Ti3B4 (Immm) by PBEsol -> bulk modulus B 237 GPa
half-Heusler GdPdBi by r2SCAN -> bulk modulus B 84 GPa
Ti6VGa5 (P2/m) by r2SCAN -> bulk modulus B 120 GPa
Ag16In15RuTe24Se8 (P1) by r2SCAN+rVV10 -> bulk modulus B 47 GPa